{"compound": "AgAlGeS2Se2", "space_group": "C2, #5", "method": "r2SCAN+D3(BJ)", "mean electronic relative permittivity": 6.270, "long-wavelength refractive index (mean over directions)": 2.504}